Simulation summary

r²SCAN linear response predicts that Cu2 La1 Na1 O4 [I4/mmm] (remark: above the gap, and may be far too high) has a magnon bandwidth from linear-response theory of 568 meV.
In the lab, NiS (P63/mmc) shows a Curie-Weiss temperature of -3000 K (β, NiAs type, powder, approximate, fit 300-750 K, magnetic susceptibility). r²SCAN linear response gives α-nickel sulphide [P6₃/mmc] a magnon bandwidth from linear-response theory of 330 meV, a Weiss constant θ from linear-response Jij of -508 K, a magnon velocity from linear response of 109.3 km s⁻¹ and a mean-field Néel temperature T_N from linear-response theory of 786 K.